Calculated properties

Formula; Space group; Case; Functional; Remark; Result
product complex of the gas-phase ligand exchange Ni(dmap)2 + Si2H6 → NiH(dmap) + CH3N(CH3)CH2CH(CH3)OSiH2SiH3; -; "singlet; dmap: 1-dimethylamino-2-propoxide"; ωB97X-D3(BJ); -; "Ni-N distance (bond that the reaction breaks) 1.98 Å; Ni-N Mayer bond order (bond that the reaction breaks) 0.44; Si-H distance (bond that the reaction breaks) 3.40 Å; Si-H Mayer bond order (bond that the reaction breaks) 0.00; Ni-H distance (bond that the reaction forms) 1.49 Å; Ni-H Mayer bond order (bond that the reaction forms) 0.97"
gaseous BMe(OMe)2; -; name: dimethoxy(methyl)borane; G0W0@ωB97X-D3(BJ)//ωB97X-D3(BJ); -; "binding energy of occupied level 7 (counted from the highest, with levels of like energy grouped) 15.0 eV; binding energy of occupied level 8 (counted from the highest, with levels of like energy grouped) 15.5 eV; binding energy of occupied level 9 (counted from the highest, with levels of like energy grouped) 16.0 eV; binding energy of occupied level 10 (counted from the highest, with levels of like energy grouped) 16.1 eV; binding energy of occupied level 11 (counted from the highest, with levels of like energy grouped) 16.9 eV; binding energy of occupied level 12 (counted from the highest, with levels of like energy grouped) 17.8 eV"
HfF4(100) with a single extra HfF4 formula unit; -; reaction Hf* + 4 F* + 4 C2H6(g) → Hf(C2H5)4(g) + 4 HF(g) at the added Hf atom (originally bonded to 6 F), 1.52 nm² surface cell; HSE06-D3(BJ)//r²SCAN+rVV10; r2SCAN+rVV10 missed its lab check on which materials etch; overall reaction energy per atom removed 11.37 eV
zinc-blende ZnSe; F-43m; Au on Zn's site, in its lowest form at each charge; DD-r²SCAN; not checked against measurements; "lowest principal value of the elastic dipole (positive if it expands the crystal) (charge 0) -0.5 eV; middle principal value of the elastic dipole (positive if it expands the crystal) (charge 0) 3.7 eV; highest principal value of the elastic dipole (positive if it expands the crystal) (charge 0) 3.7 eV"
Cu-for-Ni substitution at the NiAl(110)‖bcc-Ta(110) coincidence interface; -; one solute per 0.70 nm² of interface, lattice-matched at 2:3 surface cells with a 0° twist, mismatch strain of 0.1% and 0.1% taken up by Ta; r²SCAN; "this method missed its lab check; an idealized interface, with no sites tried inside the Ta; the conductor would break within itself first"; "Rice-Wang change in the work of separation per solute atom (negative if embrittling) (solute on the Ta fracture surface) 0.49 eV; change in the work of separation per area (solute on the Ta fracture surface) 0.11 J/m²"
trisilylamine adsorbed on bare β-Si3N4(0001); -; coverage 0.67 per nm², intact; ωB97M-V//r²SCAN+rVV10; "not checked against measurements; the surface is metastable, as it has a lower form; at best metastable, as a reacted form is lower in r2SCAN+rVV10"; adsorption energy (negative if bound) -2.56 eV
α-cristobalite SiO2(101) with 4.9 single silanols per nm²; -; band of the symmetric C-H stretch of CH3 bonded to Al (4 modes per cell) at the reacting site after the step O-SiMe3* + Al2Me6 → O-Al2Me5* + SiMe4 (earlier: SiMe3(NMe2) binds at O-H and loses NMe2 as HNMe2), 1.6 nm² cell; r²SCAN+rVV10; "not checked against measurements; the product may have lower forms"; infrared intensity (per cell, field normal to the surface) 3.6 km/mol
an α-In2Se3-type monolayer of AlGaS2Se (S-Al-Se-Ga-S from the bottom); -; relaxed from a polar start, fourfold metal below and sixfold above; DFT-LDA; "not checked against measurements; another form is lower than the polar one"; "lattice constant 3.597 Å; thickness between its outer atomic planes 6.05 Å; height of the middle anion above the metals' mean 0.329 Å; out-of-plane 2D polarization (positive upward) -13.97 pC/m; electrostatic potential step (vacuum above minus below) -1.578 V"
wurtzite aluminum nitride; P63mc; Zr–N defect pair (Zr_Al–N_i), defect charge -1, electron spin 1/2, point symmetry ~C1; DD-PBE0 on HSE06 geometries; this charge is never the stable one; "net spin on all the Al atoms 0.07 electrons; net spin on all the N atoms 0.94 electrons; net spin on all the Zr atoms -0.01 electrons"
amorphous indium gallium zinc oxide with an atomic ratio of In:Ga:Zn = 2:3:1; -; "O atom (bonded to 1 In and 2 Ga; 2.60 Å from the defect) at an O vacancy with one H 2.1 Å away (charge -1; as H on metal; the missing O was bonded to 1 In and 2 Ga; the metals nearest to the vacant site are Ga at 1.6 Å, Ga at 1.6 Å, In at 2.3 Å, Ga at 3.5 Å and Ga at 3.8 Å)"; r²SCAN; "not checked against measurements; a learned potential made the glass; metals trap two of the electrons, and in HSE06 such forms are almost never as stable as charge +1; without the cell's charged background, about 0.2 eV higher per unit of positive charge; with the core hole its sign may differ"; "initial-state O 1s binding-energy shift (relative to its element's mean in the defect-free film) 0.03 eV; initial-state O 1s binding-energy shift (relative to the same atom without the defect) -0.12 eV"
otherwise H-covered Si(001)-2×1; -; "band of the Si-H stretch of SiH3 bonded to Si (mixed with the Si-H stretch of SiH3 bonded to C; one mode per cell) at the reacting site after the step Si2H6(g) → SiH3* + SiH3* (at the two atoms of one dimer (bare Si and bare C)), 2.4 nm² cell"; rev-vdW-DF2; "not checked against measurements; the product may have lower forms"; infrared intensity (per cell, field normal to the surface) 5.2 km/mol
hydroxylated monoclinic HfO2(-111), 2.3 terminal and 2.3 bridging OH groups per square nanometre; -; recoil ejection of OH from the surface, OH launched as a whole with 8.009 eV along the outward normal, its O having 2 bonds to surface Hf and lying 1.22 Å below the outermost atom, 1.31 nm² surface cell, T = 0 K, single trajectory; r²SCAN molecular dynamics; -; force pulling the OH back (at 64.92 fs) 0.35 eV/Å